Calculated properties

CdSbAs [C2] by r²SCAN+rVV10 => mass density 6.11 g/cm³, energy relative to the most stable decomposition products 28 meV/atom, atomization energy per atom 2.46 eV/atom
Sc2Pd [Fd-3m] by r²SCAN => mass density 5.41 g/cm³, energy relative to the most stable decomposition products -50 meV/atom, atomization energy per atom 4.71 eV/atom, DOS at EF 0.73 per eV per atom
orthorhombic CdVO₃ [Pnma, #62] by r²SCAN+U => mass density 5.22 g/cm³, energy relative to the most stable decomposition products -13 meV/atom
Ba2CaMgAl2F14 [C2/c] by r²SCAN => mass density 4.26 g/cm³, energy relative to the most stable decomposition products -9 meV/atom, atomization energy per atom 5.44 eV/atom; vs expt.: density 4.26 g/cm³ (usovite, calculated from X-ray cell)
orthorhombic Th₅SiSe₄ [Immm, #71] by r²SCAN => mass density 9.40 g/cm³, energy relative to the most stable decomposition products 13 meV/atom, atomization energy per atom 6.02 eV/atom, DOS at EF 0.64 per eV per atom
orthorhombic Cs₃IrO₄ [Pnma, #62] by r²SCAN => mass density 5.64 g/cm³, energy relative to the most stable decomposition products 136 meV/atom, atomization energy per atom 3.80 eV/atom
trigonal RaCd₂P₂ [P-3m1, #164] by r²SCAN+rVV10 => mass density 6.45 g/cm³, energy relative to the most stable decomposition products -83 meV/atom, atomization energy per atom 2.97 eV/atom
tetragonal AuInTe₂ [I-42m, #121] by r²SCAN+rVV10 => mass density 7.06 g/cm³, energy relative to the most stable decomposition products 8 meV/atom, atomization energy per atom 3.14 eV/atom
chalcopyrite CuInS2 [I-42d] by r²SCAN+rVV10 => mass density 4.81 g/cm³, energy relative to the most stable decomposition products -33 meV/atom, atomization energy per atom 3.87 eV/atom; vs expt.: density 4.75 g/cm³ (chalcopyrite)
rhombohedral ZrB [R-3m, #166] by r²SCAN => mass density 6.09 g/cm³, energy relative to the most stable decomposition products 35 meV/atom, atomization energy per atom 6.70 eV/atom, DOS at EF 0.30 per eV per atom; vs expt.: ZrB (NaCl type, Fm-3m): density 6.7 g/cm³ (from X-rays)
rhombohedral Tl₄Sn [R-3m, #166] by r²SCAN+rVV10 => mass density 10.89 g/cm³, energy relative to the most stable decomposition products 38 meV/atom, atomization energy per atom 2.54 eV/atom, DOS at EF 0.40 per eV per atom
trigonal LaPu₂O₆ [P-3m1, #164] by r²SCAN => mass density 9.83 g/cm³, energy relative to the most stable decomposition products 19 meV/atom, atomization energy per atom 6.54 eV/atom, DOS at EF 0.33 per eV per atom
Ti5Rh [Cmcm] by r²SCAN => mass density 5.65 g/cm³, energy relative to the most stable decomposition products 101 meV/atom, atomization energy per atom 5.04 eV/atom, DOS at EF 1.24 per eV per atom
orthorhombic CdBe₂Se₃ [Fdd2, #43] by r²SCAN => mass density 4.96 g/cm³, energy relative to the most stable decomposition products 51 meV/atom, atomization energy per atom 3.54 eV/atom
tetragonal Be₂TeSe [I-42d, #122] by r²SCAN+rVV10 => mass density 4.75 g/cm³, energy relative to the most stable decomposition products 27 meV/atom, atomization energy per atom 3.92 eV/atom
Cr2B3 [Cmcm] by r²SCAN => mass density 5.69 g/cm³, energy relative to the most stable decomposition products 12 meV/atom, atomization energy per atom 5.48 eV/atom, DOS at EF 0.44 per eV per atom; vs expt.: density 5.6 g/cm³ (orthorhombic)